DFT results

Task: estimate the DFT-HSE06 result for a Mn atom occupying a Ni lattice site (Mn<sub>Ni</sub>) in potassium sodium nickel oxide (KNa<sub>2</sub>NiO<sub>2</sub>) in I4/mmm (substituted fraction x = 1/5).
Answer: total spin moment m<sub>s</sub> of the cell 8 μB and largest local magnetic moment (spin contribution) 3.446 μB

Q: What does r²SCAN+D3(BJ)-ATM give for K substituting for Sr in Ruddlesden-Popper Sr2TiO4 in I4/mmm (1 in 10)?
A: The total spin moment m<sub>s</sub> of the cell is 1 μB and the largest local magnetic moment (spin contribution) is 0.121 μB.

Q: What does DFT-PBEsol give for a neutral Li antisite on the Si site (Li<sub>Si</sub>) in Li<sub>2</sub>SiO<sub>3</sub> in Cmc2<sub>1</sub> (supercell size: 36 atoms)?
A: The total spin moment m<sub>s</sub> of the cell is 3 μB and the largest local magnetic moment (spin contribution) is 0.804 μB.

Q: What does DFT-r2SCAN give for a neutral vacant O site (Va<sub>O</sub>) (4-fold site) in iron bismuth oxide (FeBiO<sub>4</sub>) in Cmmm (supercell size: 24 atoms) (remark: doubtful: a label or description may not fit the structure that was computed)?
A: The total spin moment m<sub>s</sub> of the cell is 19.19 μB.

Q: What does optB86b-vdW give for a Na atom occupying a Ti lattice site (Na<sub>Ti</sub>) in ilmenite-type ZnTiO<sub>3</sub> (substituted fraction x = 1/8)?
A: The total spin moment m<sub>s</sub> of the cell is 3 μB and the largest local magnetic moment (spin contribution) is 0.370 μB.

Q: What does AK13 give for Si substituting for As in BiAsSe3 in R3m (1 in 7)?
A: The total spin moment m<sub>s</sub> of the cell is 1 μB and the largest local magnetic moment (spin contribution) is 0.302 μB.

Q: What does r²SCAN+rVV10 give for a Si atom occupying a Bi lattice site (Si<sub>Bi</sub>) in a sheet of SrBiSe<sub>2</sub>F (substituted fraction x = 1/4)?
A: The total spin moment m<sub>s</sub> of the cell is 1 μB and the largest local magnetic moment (spin contribution) is 0.278 μB.

Task: estimate the GAM result for a neutral Br vacancy (next to 1 Ca and 2 Pb) in a sheet of Ca2PbBr6 (27-atom cell).
Answer: total spin moment m<sub>s</sub> of the cell 0.998 μB and largest local magnetic moment (spin contribution) 0.151 μB

Task: estimate the SOGGA result for a Lu atom occupying a Ba lattice site (Lu<sub>Ba</sub>) in barium tungsten oxide (Ba<sub>3</sub>W<sub>2</sub>O<sub>9</sub>) in R-3c (substituted fraction x = 1/6).
Answer: total spin moment m<sub>s</sub> of the cell 0.997 μB and largest local magnetic moment (spin contribution) 0.291 μB

Q: What does DFT-r2SCAN give for a neutral vacant Na site (Va<sub>Na</sub>) (site 2 of 2) in sodium lead manganese bromide (Na<sub>2</sub>PbMnBr<sub>6</sub>) in R3 (supercell size: 30 atoms)?
A: The total spin moment m<sub>s</sub> of the cell is 14 μB and the largest local magnetic moment (spin contribution) is 4.595 μB.

Q: What does DFT-r2SCAN give for the neutral Zr self-interstitial (Zr<sub>i</sub>) in Zr<sub>2</sub>TiGeO<sub>8</sub> in I-4 (supercell size: 24 atoms)?
A: The total spin moment m<sub>s</sub> of the cell is 0.000 μB.

Q: What does BLYP+U give for a Ge atom occupying a P lattice site (Ge<sub>P</sub>) in epsilon-VPO<sub>5</sub> in Cc (substituted fraction x = 1/4)?
A: The total spin moment m<sub>s</sub> of the cell is 0.998 μB and the largest local magnetic moment (spin contribution) is 0.236 μB.

Task: estimate the DFT (LDA) result for a Cd atom occupying a Cu lattice site (Cd<sub>Cu</sub>) (site 2 of 2) in copper tin chloride (Cu<sub>2</sub>SnCl<sub>6</sub>) in R3 (substituted fraction x = 1/8) (remark: doubtful: the moment doesn't fit the electron count, so bands are partly filled on this k-mesh).
Answer: total spin moment m<sub>s</sub> of the cell 0.751 μB and largest local magnetic moment (spin contribution) 0.123 μB

Task: estimate the DFT-r2SCAN result for a neutral vacant Pb site (Va<sub>Pb</sub>) (4-fold site) in Pb<sub>4</sub>F<sub>7</sub>I in Cmcm (supercell size: 24 atoms) (remark: doubtful: the moment doesn't fit the electron count, so bands are partly filled on this k-mesh).
Answer: total spin moment m<sub>s</sub> of the cell 1.501 μB and largest local magnetic moment (spin contribution) 0.557 μB

Q: What does MS0 give for a Co atom occupying an Al lattice site (Co<sub>Al</sub>) (4-fold site) in magnesium indium aluminum oxide (Mg<sub>2</sub>InAl<sub>3</sub>O<sub>8</sub>) in C2/m (substituted fraction x = 1/6)?
A: The total spin moment m<sub>s</sub> of the cell is 4 μB and the largest local magnetic moment (spin contribution) is 2.976 μB.

Q: What does DFT (LDA) give for a neutral Cu antisite on the S site (Cu<sub>S</sub>) (next to 3 Cu and 1 Zr) in a sheet of copper zirconium sulfide (Cu<sub>2</sub>ZrS<sub>3</sub>) (supercell size: 36 atoms) (remark: doubtful)?
A: The total spin moment m<sub>s</sub> of the cell is 0.000 μB and the largest local magnetic moment (spin contribution) is 0.000 μB.

Task: estimate the DFT-PBEsol result for a Ti atom occupying a Ga lattice site (Ti<sub>Ga</sub>) (site 1 of 2) in hexagonal Ga<sub>2</sub>S<sub>3</sub> (substituted fraction x = 1/12).
Answer: total spin moment m<sub>s</sub> of the cell 1 μB and largest local magnetic moment (spin contribution) 0.675 μB

Q: What does DFT-PBEsol give for a neutral S vacancy in NaFeS2O8 in C2/m (36-atom cell) (remark: not the ground state)?
A: The total spin moment m<sub>s</sub> of the cell is 15 μB and the largest local magnetic moment (spin contribution) is 3.887 μB.

Q: What does DFT-HSE06 give for an Au atom occupying a Mg lattice site (Au<sub>Mg</sub>) in rocksaline MgMoN<sub>2</sub> (substituted fraction x = 1/8) (remark: doubtful)?
A: The total spin moment m<sub>s</sub> of the cell is 0.062 μB and the largest local magnetic moment (spin contribution) is 0.031 μB.

Task: estimate the rVV10 result for a neutral vacant I site (Va<sub>I</sub>) (next to 2 Ga and 1 Y) in yttrium gallium iodide (YGaI<sub>4</sub>) in C2/m (supercell size: 36 atoms) (remark: doubtful).
Answer: total spin moment m<sub>s</sub> of the cell 1 μB

Q: What does DFT-r2SCAN give for Si substituting for As in Sr2SbSnAs in P-1 (1 in 6)?
A: The total spin moment m<sub>s</sub> of the cell is 1 μB and the largest local magnetic moment (spin contribution) is 0.208 μB.

Q: What does PBE0 give for a neutral vacant Sb site (Va<sub>Sb</sub>) (site 3 of 5) in BiSb<sub>5</sub>Te<sub>9</sub> in P3m1 (supercell size: 45 atoms) (remark: doubtful)?
A: The total spin moment m<sub>s</sub> of the cell is 1 μB.

Task: estimate the r²SCAN+rVV10 result for a Zn atom occupying an Al lattice site (Zn<sub>Al</sub>) (site 3 of 3) in scandium indium aluminum nitride (Sc<sub>2</sub>InAl<sub>3</sub>N<sub>6</sub>) in Pmm2 (substituted fraction x = 1/12).
Answer: total spin moment m<sub>s</sub> of the cell 1 μB and largest local magnetic moment (spin contribution) 0.170 μB

Task: estimate the r²SCAN+D4 result for a neutral S vacancy (next to 3 La) in BaLa2S4 in Cmcm (28-atom cell) (remark: doubtful: the moment doesn't fit the electron count, so bands are partly filled on this k-mesh).
Answer: total spin moment m<sub>s</sub> of the cell 1.107 μB and largest local magnetic moment (spin contribution) 0.068 μB